With GGA-PBEsol, we obtain for a (001) film of DySe (about 12 Å thick, with Y for the outermost Dy) a work function of 2.64 eV. Calculations on the Sr2VN3 (001) surface [C2/c, No. 15] (film 6.1 angstroms in thickness) with r2SCAN+rVV10 yield a surface energy of 1.20 J/m2. With r2SCAN+D3(BJ), we obtain for a neutral Sc vacancy (4-fold site) in Sc4S3 [Cmmm] (28-atom cell) a density of states within about 0.4 eV of the Fermi level of 0.514 states/eV per atom. Calculations on Pt incorporated on the Cu sublattice in stannite Cu2CdGeTe4 (on 1 of 8 sublattice sites) with r²SCAN yield a substitution energy of 0.62 eV. With r²SCAN, we obtain for Ge incorporated on the Si sublattice (next to 2 Pd, 2 Si and 4 Ti) in ZrTi2PdSi4 [Pm, No. 6] (25% Ge doping) a density of states within about 0.4 eV of the Fermi level of 0.465 states/eV per atom. Calculations on the neutral Hf vacancy (site 2 of 2) in Pb3Hf2SnO9 [P3m1, No. 156] (30-atom cell, chemical potentials of the pure elements) with GGA-PBEsol yield a formation energy of 16.03 eV. Calculations on Cr3FeB2 [Fmm2, No. 42] with GGA-PBEsol yield a volume of 8.9 Å³/atom. Calculations on the La6PtZn5 (100) surface [Cmmm, No. 65] (film 7.8 angstroms in thickness) with SevenNet-0 (machine-learned potential) yield a surface energy of 0.58 J/m2.